DFT results

CoSeBr [C2/m]; r2SCAN+rVV10; formation energy: -0.54 eV per atom
Co6NiCu3 [P3m1]; MACE-MPA-0 (machine-learned potential); formation energy: 0.07 eV per atom
TiV2Nb2Cr2 [C2/m]; GGA-PBEsol; formation energy: 0.05 eV per atom
Na2PbI4 [Cmmm]; r²SCAN; formation energy: -1.31 eV per atom
Sr8TeSe5 [C2/m]; GGA-PBEsol; formation energy: -1.68 eV per atom
La6PAs5 [C2/m]; GGA-PBEsol; formation energy: -1.54 eV per atom
NaCd4P3 [R-3m]; PET-OMat-S (machine-learned potential); formation energy: -0.16 eV per atom
Ti2VSn2S10 [C2/m]; r²SCAN (remark: doubtful: it includes the strain energy of another functional's geometry); formation energy: -0.98 eV per atom
Sn2GeCl8 [P21/c]; DFT-LDA (remark: doubtful: it includes the strain energy of another functional's geometry); formation energy: -1.02 eV per atom
Mg2SnSiN4 [I-42m]; GGA-PBEsol; formation energy: -0.79 eV per atom
Hf3NiC [Cmcm]; r²SCAN; formation energy: -0.68 eV per atom
La2Zr2O5Te2 [I4/mmm]; HSE; formation energy: -3.05 eV per atom
Y2IrAuC [P4/mmm]; GGA-PBEsol; formation energy: -0.72 eV per atom
CoPdHf3Si4 [Cm]; HSE; formation energy: -0.73 eV per atom
RbKBrI [P4/mmm]; DFT-LDA (remark: doubtful: it includes the strain energy of another functional's geometry); formation energy: -1.91 eV per atom
CdHgOSe [Pca21]; r²SCAN; formation energy: -0.63 eV per atom
ZrFeNiSi2 [I-4m2]; GGA-PBEsol; formation energy: -0.82 eV per atom
scandium triiodide (ScI3) [R-3]; DFT-LDA (remark: doubtful: it includes the strain energy of another functional's geometry); formation energy: -1.71 eV per atom [measured: formation enthalpy -552 kJ/mol, or -1.43 eV/atom (FeCl3 type, 298 K)]
Ba3Al2Bi4 [C2/m]; MS0 (remark: doubtful: it includes the strain energy of another functional's geometry); formation energy: -0.63 eV per atom
Ni6BSn2 [Fm-3m]; GGA-PBEsol; formation energy: -0.28 eV per atom
Hf3Co [Cmcm]; r2SCAN+rVV10; formation energy: -0.16 eV per atom
Nb4V3C2N5 [Imm2]; GGA-PBEsol; formation energy: -0.98 eV per atom
ThOHCl [R-3m], atomically thin sheet, layer count 1; rVV10; formation energy: -2.47 eV per atom
powellite (calcium molybdate); GGA-PBEsol; formation energy: -2.59 eV per atom [measured: formation enthalpy -1546.8 kJ/mol (298 K)]
Ti2Sn3SSe9 [Cm], atomically thin sheet, layer count 1; r2SCAN+D3(BJ) (remark: doubtful: it includes the strain energy of another functional's geometry); formation energy: -0.64 eV per atom
RhNi4Cu4 [I4/mmm]; HSE (remark: doubtful: it includes the strain energy of another functional's geometry); formation energy: 0.09 eV per atom
Ti2Pd2GaSb [I-42d]; r²SCAN (remark: doubtful: it includes the strain energy of another functional's geometry); formation energy: -0.66 eV per atom
Co3Si2 [P-3m1]; GGA-PBEsol; formation energy: -0.49 eV per atom
Ba2Ag2Cu2Se3S [Cm]; GGA-PBEsol; formation energy: -0.86 eV per atom
FrPbBi [Imm2]; r²SCAN; formation energy: -0.39 eV per atom
TiVGe [I4/mmm]; r²SCAN; formation energy: -0.64 eV per atom
Sc5SiSe2S2 [C2/m]; SCAN (remark: doubtful: it includes the strain energy of another functional's geometry); formation energy: -1.75 eV per atom